Simulation summary

With r2SCAN+rVV10, we obtain for lanthanum nickel selenide (La$_{2}$Ni$_{2}$Se$_{5}$) in #14 a net magnetic moment μ of 0.00 Bohr magnetons per atom. Calculations on the Fe-Pd-Pt compound Fe$_{3}$Pd$_{2}$Pt in #65 with r2SCAN meta-GGA yield a maximum local magnetic moment of 3.29 Bohr magnetons, a saturation magnetic polarisation J$_{s}$ of 1.50 T, a Fermi-level spin polarization magnitude of 60 % and an energy by which FM order is favored over the best competing order of 67 meV per magnetic atom. Calculations on a (101)-oriented Be$_{4}$As$_{2}$S surface in #137 with r2SCAN+rVV10 yield a surface formation energy of 0.83 J m-2. With PBEsol+DMFT at 600 K, paramagnetic, we obtain for Cr2Nb11O8 in I4/mmm (double counting: following, bands: pbesol, kelvin: 600) a charge gap of the paramagnetic DMFT solution of 0.0 eV, a DMFT quasiparticle mass enhancement m*/m$_{b}$ of 1.15, a γ$_{DMFT}$ per f.u. of 37.6 mJ/(mol K²), a largest dynamically screened local magnetic moment along a single axis in the paramagnetic phase (DMFT) of 0.21 Bohr magnetons and a highest DMFT-calculated instantaneous local moment along the quantization axis of 1.87 Bohr magnetons.